L21 GaNi2V, structure optimized with r2SCAN
functional: r2SCAN with spin–orbit coupling
remark: the lattice has imaginary phonons at 295 K in one or more functionals
product ρλ of resistivity and mean free path (constant mean free path): 11.2 ×10⁻¹⁶ Ω m²

amorphous InGaZnO4 of low density (5.24 g/cm³), O atom (neighbours Ga at 1.90 Å (which has 4 O), Ga at 1.95 Å (4 O), Zn at 2.11 Å (4 O), In at 2.27 Å (6 O)), defect-free, quenched sample 6
functional: r2SCAN ΔSCF
remark: not checked against measurements; a learned potential made the glass
core-level O 1s binding-energy shift (relative to its element's mean in the defect-free film): 0.83 eV

free-standing Hf0.5Zr0.5O2 slab (parent phase: monoclinic P21/c, orientation: (-111), cation layers: 5), alternating planes of hafnium and zirconium, uptake of 3 H2O per 44 Å² cell on each face
functional: LDA on r2SCAN+rVV10 geometries
remark: the same calculation in r2SCAN+rVV10 missed its lab check
surface energy (mean of both faces, relative to the crystal and free H2O at 0 K): -0.39 J/m2
energy change from the bare film (per H2O taken up, negative if favorable): -1.586 eV

Ti-substituted SrTiO3 perovskite (1 Ti replacing Sr, 1 Sr vacancy, 8-f.u. cell), Pm-symmetry configuration, lowest in energy of those found, stress σ = 0, pseudocubic directions with c ≥ b ≥ a
functional: DFT-LDA
remark: not checked against measurements; functionals give different space groups; the cell is polar, so this may be a frozen ferroelectric's response; omits the quantum motion that keeps real SrTiO3 non-polar; includes local shifts around the defects
ionic polarization from formal charges: 43.1 μC/cm²